an adlayer of CO on Ru(10-11), 0.93 nm² cell by r²SCAN+rVV10//rev-vdW-DF2 (remark: a forced packing, past saturation) => average chemisorption or physisorption energy per adsorbate at 16.2 per nm², negative if bound -1.55 eV
surface-bound AlCl on the (111) facet of molybdenum, surface cell area 1.2 nm² by r²SCAN+rVV10//rev-vdW-DF2 (remark: not checked against measurements) => average chemisorption or physisorption energy per adsorbate at 9.2 per nm², negative if bound -3.65 eV, average chemisorption or physisorption energy per adsorbate at 10.8 per nm², negative if bound -3.51 eV, average chemisorption or physisorption energy per adsorbate at 11.6 per nm², negative if bound -3.35 eV